DFT results

otherwise clean silicon (001)-2×1 surface with one germanium atom just beneath the site, reaction SiH3* → SiH2* + H* (decomposition of an adsorbed fragment; the group's H moves to a surface Si atom that is three or more bonds from its site, and its Si atom bonds to a surface Si atom that is bonded to its site) at the two atoms of one dimer (Si-SiH3 and Si-H), A = 2.36 nm² per surface cell / rev-vdW-DF2//r2SCAN+rVV10 (remark: r2SCAN+rVV10 missed its lab check on barriers; a bare dimer is flat rather than buckled in some state; a spin crossing wasn't calculated; a structure isn't fully relaxed; the product isn't quite the equation's) / reverse activation barrier with an intermediate as starting state: 0.31 eV
single N atom adsorbed on clean AlN(10$\bar{1}$0) / DFT (PBEsol) (remark: not checked against measurements) / E$_{ads}$ (vs. isolated atom, negative = bound): -3.108 eV
clean Mo(110) surface, MoCl5 adsorbed on a full inhibitor layer of trimethylamine (bound by NMe3 → C3H8N* + ½ H2; 3.3 per nm²), 1.54 nm² slab cell, gas phase at 10 Pa / transition-state theory on optB88-vdW//r2SCAN+rVV10 (remark: not checked against measurements; the inhibitors move aside, over an unknown barrier; with estimated vibrations) / log10 of the equilibrium fractional coverage by the intact molecule at 400 °C, ignoring reactions: 0.0
(111) superlattice composed of the perovskites SrTiO$_{3}$ and LaAlO$_{3}$, 2 and 2 cation planes in turn, stress-free, space group R3 / r2SCAN+rVV10 (remark: not checked against measurements; functionals give different space groups) / mean distance between strontium and its coordinating neighbours: 2.716 angstrom / shortest Sr–ligand distance: 2.583 angstrom / Sr-site ECoN: 11.5 / maximum atomic displacement of Sr relative to its ideal position: 0.07 angstrom / mean distance between lanthanum and its coordinating neighbours: 2.660 angstrom / shortest La–ligand distance: 2.536 angstrom
wurtzite GaN co-doped with Mg (4.17% of cation sites) and Sn (4.17% of cation sites), cell and ions relaxed to zero stress, single Ga$_{44}$Mg$_{2}$Sn$_{2}$N$_{48}$ SQS cell / r2SCAN+rVV10 (remark: this method missed its lab check) / ion-clamped dielectric constant perpendicular to c: 5.45 / electronic dielectric constant along [0001]: 5.61
pair of neutral O and Mo atoms in vacuum, state: lowest found, energy reference: free atoms / scalar-relativistic LDA (remark: not checked against measurements) / pair interaction energy at an interatomic distance of 0.15 Å: 10998.5 eV / pair interaction energy at an interatomic distance of 0.2 Å: 6458.1 eV / pair interaction energy at an interatomic distance of 0.25 Å: 4058.4 eV / pair interaction energy at an interatomic distance of 0.3 Å: 2650.5 eV / pair interaction energy at an interatomic distance of 0.35 Å: 1796.9 eV / pair interaction energy at an interatomic distance of 0.4 Å: 1263.1 eV
the reaction 1/2 [RhCl(CO)2]2(g) + HCHO(g) → Rh(s) + 3 CO(g) + 1/2 H2(g) + HCl(g) / r2SCAN+rVV10//rev-vdW-DF2 (remark: this method missed its lab check, putting depositions too far uphill) / electronic contribution to the reaction energy: 2.21 eV / thermodynamic driving force as ΔG of reaction at 200 °C, each gas at 1 bar: -0.02 eV / thermodynamic driving force as ΔG of reaction at 300 °C, each gas at 1 bar: -0.43 eV / thermodynamic driving force as ΔG of reaction at 400 °C, each gas at 1 bar: -0.83 eV
one Cu atom on suspended single-layer 1H-WSe$_{2}$ with two vertically aligned Se vacancies, one per face, transition state for permeation through the layer / r2SCAN+rVV10 / distance from the sheet's mid-plane: 0.00 angstrom / q$_{Bader}$(Cu): -0.59 e / local magnetic moment on the Cu atom from Hirshfeld partitioning: 0.04 μB / net magnetic moment (spin): 1 μB / shortest Cu-W distance: 2.22 angstrom / structural deformation energy of the sheet: 3.73 eV
amorphous SiO$_{2}$ with 4.1 OH per 100 Å² of surface, reaction O-H* + Mo(MeCp)(CO)2(NO) → O-Mo(CO)2(NO)* + MeCpH (Mo(MeCp)(CO)2(NO) = dicarbonyl(methylcyclopentadienyl)(nitrosyl)molybdenum), 1.45 nm² slab cell, gas phase at 10 Pa / transition-state theory on optB88-vdW//r2SCAN+rVV10 (remark: r2SCAN+rVV10 missed its lab check on sticking probabilities; one patch of a glass that a learned potential made; the slab has a lower form) / log10 of the net turnover frequency in s⁻¹ at 150 °C, neglecting competing reactions: -7.5 / log10 of the net turnover frequency in s⁻¹ at 250 °C, neglecting competing reactions: -5.8 / log10 of the net turnover frequency in s⁻¹ at 350 °C, neglecting competing reactions: -5.0 / log10 of the net turnover frequency in s⁻¹ at 450 °C, neglecting competing reactions: -4.5
the gas-phase dissociative electron attachment e⁻ + RhI(CO)3 → Rh(CO)3⁻ + I / CCSD(T)//ωB97X-D3(BJ) (remark: not checked against measurements) / E$_{th}$ (thermochemical, 0 K): 0.37 eV
adsorbed CH$_{3}$C(CH$_{3}$)NCHC on Si-terminated CoSi$_{2}$(111) / rev-vdW-DF2 / net Bader charge of the adsorbate: -1.20 e / Δφ on adsorption at 1.12 nm² per adsorbate: -1.31 eV / largest harmonic frequency of the adsorbed species: 3066 cm^-1
reaction C$_{6}$HF$_{5}$(g) + e⁻ → C$_{6}$F$_{5}$⁺(g) + H(g) + 2e⁻, parent molecule: pentafluorobenzene / B2GP-PLYP-D3(BJ)//ωB97X-D3(BJ) (remark: this method's mean absolute error is over its lab check's limit; a ground state's spin is unsure) / E$_{th}$ (thermochemical, 0 K): 14.76 eV
the gas-phase dissociative electron attachment e⁻ + GeCl(OH)3 → GeCl(OH)2⁻ + OH / r2SCAN-D4//ωB97X-D3(BJ) (remark: not checked against measurements) / E$_{th}$ (thermochemical, 0 K): 1.21 eV
AlCl on the mixed aluminum/iridium-terminated IrAl (110) surface / RPBE//rev-vdW-DF2 (remark: the same calculation in rev-vdW-DF2 missed its lab check) / adsorption energy E$_{ads}$ (negative = bound): -2.98 eV / formation energy relative to Al(s), HCl(g) and H$_{2}$(g): -2.64 eV
the reaction ring-C6* → chain-C6* on Al/Ni-terminated NiAl(110), chain-C6: a chain of bare carbon atoms, ring-C6: a ring of bare carbon atoms / rev-vdW-DF2 (remark: not checked against measurements) / Δ$_{r}$E for separately adsorbed species: -1.20 eV
the gas-phase dissociative electron attachment e⁻ + ZnCl(OH) → ZnCl + OH⁻ / r2SCAN-D4//ωB97X-D3(BJ) (remark: not checked against measurements) / E$_{th}$ (thermochemical, 0 K): 2.41 eV
trigonal Pb$_{2}$Bi$_{2}$Te$_{5}$ (lead bismuth telluride) in P$\bar{3}$m1, geometry optimized at the r²SCAN level / LAK (remark: without dispersion, so weakly bound layers or chains may lie too far apart; its Fermi surface is small, so slight doping could change this greatly; it has a gap, or nearly one, in some functional, so may be no metal) / ⟨v$_{F}$⟩: 4.03 ×10⁵ m/s
4H-silicon carbide, complex of a N interstitial and a N interstitial, 4H polytype, charge -2, Cs symmetry, local vibrational mode: the highest of 6 found about its light atoms / r2SCAN meta-GGA (remark: further local modes may be missing) / ν$_{harm}$: 1241 cm^-1 / harmonic wavenumber ν̃ with both of the defect's nitrogen-14 atoms replaced by nitrogen-15: 1214 cm^-1 / harmonic LVM frequency ω with ¹³C instead of ¹²C at one C neighbor 1.44 Å from the defect N atom: 1229 cm^-1
Zr adatom on Al-terminated D023 Al3Zr(001), most stable termination, unreconstructed / DFT (PBEsol) (remark: not checked against measurements; its lowest form is Zr on Al's site plus Al adatom; this ideal face wouldn't be stable in equilibrium) / effective energy of formation at 300 °C with respect to the bulk stoichiometric crystal: 1.18 eV
pair of neutral B and Ni atoms in vacuum, lowest-energy electronic solution found, classical scattering integral over the repulsive part of the pair potential, energy as E$_{CM}$ / scalar-relativistic CCSD(T) (remark: not checked against measurements) / σ$_{MT}$(E = 100 eV): 1.71 Å² / σ$_{MT}$(E = 300 eV): 0.995 Å² / σ$_{MT}$(E = 1000 eV): 0.445 Å² / σ$_{MT}$(E = 3000 eV): 0.180 Å²
CF4 adsorbed on bare bixbyite In2O3(111), coverage 0.56 per nm², intact / ωB97M-V//r2SCAN+rVV10 (remark: not checked against measurements) / adsorption energy (negative if bound): -0.34 eV
non-crystalline In-Hf-Zn oxide with In, Hf and Zn in a 3:1:2 molar ratio / r2SCAN meta-GGA (remark: a learned potential made the glass; not checked against measurements) / 3-fold coordinated Zn fraction: 2 % / 4-fold coordinated Zn fraction: 67 % / 5-fold coordinated Zn fraction: 29 % / 6-fold coordinated Zn fraction: 2 %
gas-phase reaction SiI(CH3)3 → Si(CH2)(CH3)2 + HI / PBE0-D3(BJ)//ωB97M-V (remark: the same calculation in ωB97M-V missed its lab check on main-group barriers; the saddle lies below the separated products) / activation enthalpy of an individual reaction step at 298 K: 279.7 kJ mol⁻¹
the Si adatom on Rh/Si-terminated MnP-type RhSi(101), top atoms shifted to the lowest form found in the cut's own cell / PBEsol + transition-state theory with r2SCAN vibrations (remark: the same calculation in r2SCAN missed its lab check on pure metals' adatoms) / log10 D of the defect itself, not weighted by its concentration, in cm²/s at 300 °C along [010]: -5.1 / log10 of the mass-transfer surface diffusivity δ$_{s}$·D$_{s}$ in cm^3/s along [010] at 100 °C, stoichiometric composition: -27.9 / log10 of the mass-transfer surface diffusivity δ$_{s}$·D$_{s}$ in cm^3/s along [010] at 300 °C, stoichiometric composition: -21.6 / log10 of the mass-transfer surface diffusivity δ$_{s}$·D$_{s}$ in cm^3/s along [010] at 400 °C, stoichiometric composition: -19.8
O transfer from adsorbed CH$_{2}$CCHC(CH$_{2}$)O to the Ni/Si-terminated NiSi(010) surface (unit cell with b < a < c) to give CH$_{2}$CCHCCH$_{2}$* and O* / rev-vdW-DF2 / breaking C-O bond distance at the TS: 1.92 angstrom / imaginary frequency of the transition state (magnitude, rigid slab): 407 cm^-1 / net charge on the adsorbate at the saddle point (Bader partitioning): -2.65 e / change in forward activation energy on including zero-point energy: -0.09 eV
the gas-phase reaction Al(N(CH3)2)2(EtCp) → Al(cyclo[C(CH2)CHCHCHCH])(N(CH3)2)2 + CH3 / optB88-vdW//PBE0-D3(BJ) (remark: not checked against measurements) / ΔH$_{r}$(T = 298 K): 286.9 kJ mol⁻¹
Ta2N in P-31m, Ni migration by the interstitial mechanism / PBEsol on r2SCAN geometries (remark: not checked against measurements) / barrier to migration parallel to the (001) plane: 2.01 eV / migration energy for three-dimensional diffusion: 3.02 eV / transition-state solution energy of Ni, highest saddle, vs. elemental bulk Ni: 5.25 eV
the gas-phase reaction In(OEt)3 + NH3 → In(NH2)(OEt)2 + EtOH / r2SCAN-D4//PBE0-D3(BJ) (remark: not checked against measurements; the saddle lies below the separated products; the reactants first form a complex; the barrier from the reactants' complex may be much higher) / single-step enthalpy barrier at 298 K from separated reactants: -48.1 kJ mol⁻¹
wurtzite Al$_{0.67}$Sc$_{0.33}$N co-doped with Mg (4.17% of cation sites) and Si (4.17% of cation sites), cell and ions relaxed to zero stress, single Al$_{28}$Sc$_{16}$Si$_{2}$Mg$_{2}$N$_{48}$ SQS cell / DFT (PBEsol) / static dielectric tensor component ε$_{11}$ = ε$_{22}$ at constant strain (3 ∥ c): 10.05 / static dielectric tensor component ε$_{33}$ at fixed strain: 13.84
cubic purple plague (AuAl$_{2}$) in Fm$\bar{3}$m, F$_{\mathrm{i}}$ diffusion / r2SCAN+rVV10 on rescaled r2SCAN geometries (remark: not checked against measurements; the barrier differs much at the rougher settings that chose the path; in at least one functional the barrier is too small to resolve) / 3D migration energy barrier E$_{m}$ without zero-point correction: 0.15 eV / migration energy E$_{m}$ for three-dimensional diffusion including r2SCAN ZPE: 0.13 eV
bond-cleaving attack of water, assisted by F⁻, on the Si–N bond of the Si3N4 cluster model Si(NHSiH$_{3}$)$_{3}$-NH$_{2}$ in the aqueous phase, 3 extra explicit H2O, [etchant] = 1 M, associative pathway / ωB97M-V/C-PCM//B3LYP-D4 (remark: this method missed its lab check; ωB97M-V's Si-N barriers are far below those from measured etch rates) / Gibbs energy of activation at 25 °C taken as the largest increase from the reactants or any preceding minimum: 109.1 kJ mol⁻¹ / log10 of the per-bond transition state theory rate in s⁻¹ at 25 °C in 1 M etchant: -6.3
cation-vacancy-compensated O-doped zinc blende GaN (O on 6.25% of anion sites, vacancies on 2.08% of cation sites), relaxed lattice, Ga$_{47}$N$_{45}$O$_{3}$ simulation cell / HSE06 on r2SCAN+rVV10 geometries (remark: not checked against measurements) / valence band offset relative to the wurtzite phase (anion-aligned): 0.08 eV / LUMO level relative to the wurtzite phase's LUMO, aligned at the anions: -0.18 eV